DFT results

At the RPBE on r²SCAN geometries level, interstitial Ta in amorphous NbN (largest interstitial voids as initial sites, relaxed, arithmetic mean over sites) (remark: the same calculation in r2SCAN missed its lab check; a learned potential made the glass; other atoms move most in some hops; the glass settled further at some sites; some hops don't start from their lowest state; single hops understate the barrier to diffusion) shows a lowest hopping barrier (single jump) of 1.92 eV and an insertion energy at the transition state of the easiest hop, with respect to bulk Ta of 2.18 eV.
According to r²SCAN, an extra Zn atom in amorphous W4N (relaxed from the largest voids, mean over sites) (remark: this method missed its lab check; a learned potential made the glass; single hops understate the barrier to diffusion) has a lowest hopping barrier (single jump) of 2.05 eV and an insertion energy at the transition state of the easiest hop, with respect to bulk Zn of 2.90 eV.
According to PBEsol on r²SCAN geometries, an extra Re atom in amorphous WSi2 (relaxed from the largest voids, mean over sites) (remark: the same calculation in r2SCAN missed its lab check; a learned potential made the glass; other atoms move most in some hops; single hops understate the barrier to diffusion) has a lowest hopping barrier (single jump) of 1.64 eV and an insertion energy at the transition state of the easiest hop, with respect to bulk Re of 1.02 eV.
At the RPBE on r²SCAN geometries level, interstitial P in amorphous Ta75Si25 (largest interstitial voids as initial sites, relaxed, arithmetic mean over sites) (remark: the same calculation in r2SCAN missed its lab check; a learned potential made the glass; a lower path may be missing; other atoms move most in some hops; single hops understate the barrier to diffusion) shows a lowest hopping barrier (single jump) of 1.32 eV and an insertion energy at the transition state of the easiest hop, with respect to bulk P of 0.35 eV.